Calculated properties

| formula | case | functional | remark | result |
|---|---|---|---|---|
| dried amorphous SiO2, with strained, exposed Si and 1.4 free OH per nm² | O atom (in C8H11O2Si; bonded to C and Si; one of 2 alike) of reacted SiPh(OMe)3 (split into C8H11O2Si (on O) and CH3O (on Si)), coverage 0.69 per nm² | PBEsol ΔSCF on r2SCAN+rVV10 geometries | its lab check passed, but had no case like this; one small patch, and a learned potential made the glass; the surface is metastable, as it has a lower form; other products may be lower | binding energy Eb of the oxygen 1s level with respect to the vacuum level of the surface without adsorbates (calibrated to one measured line) 537.07 eV; O 1s binding energy shift relative to the substrate peak -1.10 eV |
| Al2O3 (amorphous, 7.2 surface OH per nm²) | surface O atom (bonded to H and 2 Al; donating an H bond to O; 2.4 Å below the adsorbate-free surface's top heavy atom) beside adsorbed atomic O, adsorption density 0.90 nm⁻² | r2SCAN ΔSCF on r2SCAN+rVV10 geometries | one small patch, and a learned potential made the glass; the surface is metastable, as it has a lower form; at best metastable, as a reacted form is lower; a bond of the surface opens | binding energy Eb of the oxygen 1s level with respect to the vacuum level of the surface without adsorbates (calibrated to one measured line) 537.67 eV; O 1s binding energy shift relative to the substrate peak 1.64 eV; O 1s CLS in the initial-state approximation, relative to the substrate peak 1.08 eV; final-state component of the O 1s CLS (referenced to the substrate line) 0.56 eV |